{"compound": "GaAs", "system": "Au atom occupying a Ga lattice site (AuGa), charge +1, spin 3/2, about C3v symmetry, nucleus: As with 4 Ga at 2.45 to 2.46 Å, 6.19 Å from the atom with the most spin, mean of 6 alike", "method": "DD-PBE0 on HSE06 geometries", "remark": "the ground state is unsure; the isotropic part lacks core polarization", "⁷⁵As isotropic hfcc [MHz]": 3.06, "b(⁷⁵As) (anisotropic hf term, A∥ = a + 2b) [MHz]": 5.51}